First-principles data

Within PBEsol ΔSCF on r²SCAN+rVV10 geometries, a surface Ir atom (bonded to 9 Ir, and to Cl and W of the adsorbate; 0.1 Å above the adsorbate-free surface's top heavy atom) beside intact adsorbed WOCl4 on bare (111)-oriented iridium surface (coverage 0.98 per nm²) (remark: its lab check passed, but had no case like this; partly dissociated, with a bond stretched by over 18%; at best metastable, as a reacted form is lower) is found to have a core-level Ir 4f7/2 binding energy (from the Fermi level, calibrated to one measured line) of 60.59 eV and a core-level Ir 4f7/2 binding-energy shift (relative to the substrate's own line) of -0.21 eV.